Simulation summary

optB88-vdW predicts that Al2 S3 in R-3c (P = 4 GPa) has a calculated smallest direct gap of 2.813 eV. When Al2 S3 (α, P61) at ambient pressure is measured, the band gap is 4.1 eV (300 K).